When O at an interstitial site in a-InGaZnO₄ (at a site where it rests at charge 0 as a peroxide ion, with O bonded to Ga at 2.05 Å, and O bonded to In at 2.15 Å, In at 2.21 Å, In at 2.65 Å) is calculated with HSE06 (remark: a learned potential made the glass; not checked against measurements, and a related check on crystals missed; a single hole may be bound too weakly; one site in one model; includes a lasting rearrangement of the glass), the correlation energy U is -0.68 eV. We ran HISS on (V_N + H) near the interface of GaN(0001) with overlying Al₂SiO₅ (in the GaN, 0.8 Å away from interface 2 with Al₂SiO₅, nitrogen face (0001̄)) (remark: one site in one model; shallow levels aren't counted; the passivant doesn't stay bonded at the defect; includes a wider rearrangement of the stack; its depth differs with its charge) and found that its most stable defect charge state with the Fermi energy at the valence-band maximum of GaN is 4 e and its charge state with the lowest formation energy for EF at the CBM of GaN is 0.00 e. We ran PBEsol ΔSCF on HSE06 geometries on an O atom (bonded to 3 Si at 1.81 to 1.84 Å; 0.4 Å from the defect's centre; 2.6 Å into the 4H-SiC from the interface) at a C vacancy (charge 0; 2.2 Å into the 4H-SiC from the interface) in a stack of SiO₂ on (112̄0) 4H-SiC (remark: atoms' shifts narrowly missed their lab check; one small model of the interface; atoms move off their sites; includes this model's interface dipole) and found that its core-level shift (CLS) of O 1s from its mean binding energy inside the pristine (defect-free) amorphous SiO₂ is 0.65 eV, its initial-state (IS) core-level shift ΔEIS of O 1s, with the mean binding energy inside the defect-free amorphous SiO₂ taken as zero is 2.27 eV and its O 1s CLS, screening part (ref. mean line inside defect-free a-SiO₂) is -1.62 eV. We ran transition-state theory with Eckart tunneling on CCSD(T)//ωB97X-D3(BJ) on the formation of OsO₃(SiH₂ClO)Cl from OsO₄ and SiH₂Cl₂ via gas-phase addition (remark: not checked against measurements; may be far slower at low pressure; its basis overbinds saddles with such heavy atoms, so the barrier is probably too low) and found that its log10 of the high-pressure-limit rate constant (cm³ molecule⁻¹ s⁻¹) at 100 °C is -29.6, its log10 of the high-pressure-limit rate constant (cm³ molecule⁻¹ s⁻¹) at 200 °C is -26.3, its log10 of the high-pressure-limit rate constant (cm³ molecule⁻¹ s⁻¹) at 300 °C is -24.1 and its log10 of the high-pressure-limit rate constant (cm³ molecule⁻¹ s⁻¹) at 400 °C is -22.6. When a C atom (in C9H17N2Zr; bonded to 3 H and N; one of 4 alike) of the adsorbed product of the step Si-H* + ZrCp(NMe2)3 → Si-Zr(C5H5)(NMe2)2* + HNMe2 on hydrogen-passivated Si₀.₅Ge₀.₅(100)-2×1 surface (one H on each dimer atom) (surface concentration Γ = 0.82 nm⁻²) is calculated with r²SCAN ΔSCF on r²SCAN+rVV10 geometries (remark: not checked against measurements; one random arrangement of the alloy; the product may have lower forms), the C 1s CLS w.r.t. C coordinated to 3 H and 1 N in the free CpZr(NMe2)3 molecule is -0.36 eV, the initial-state part of the C 1s shift (relative to C bonded to 3 H and N in gaseous ZrCp(NMe2)3) is 0.94 eV and the final-state contribution to the C 1s core-level binding-energy shift relative to C bonded to 3 H and N in gas-phase ZrCp(NMe2)3 is -1.30 eV. We ran DD-PBE0 on amorphous indium tungsten oxide (In:W = 5:1 in atomic ratio) with interstitial hydrogen (remark: a learned potential made the glass; not checked against measurements; in r2SCAN it would probably ionise first at some sites) and found that its σ of the lowest single-hop energy barrier over sites, metal-bound H → hydroxyl, charge -1 is 0.42 eV and its standard deviation over sites of the lowest single-hop migration barrier for H moving between metal atoms, charge state -1 is 0.24 eV. We ran RPBE on rescaled rev-vdW-DF2 geometries on Si at one N site 2.1 Å deep in the TiN(100) slab (remark: the same calculation in rev-vdW-DF2 missed its lab check on pure metals) and found that its substitution energy E_sub, Si on N site, μ_Si = μ(bulk Si), μ_N = μ(NH₃, gas) − 3/2 μ(H₂) is 4.99 eV. When fluorine substituting for oxygen in amorphous indium gallium oxide with In:Ga = 1:1 (site mean) is calculated with DD-PBE0 (remark: a learned potential made the glass; not checked against measurements; the sites that gave a value needn't be typical), the Fermi level, counted upwards from the conduction band minimum, at which the ion takes two electrons and parts into a neutral O vacancy and a distant ion (charge +1) is 0.21 eV.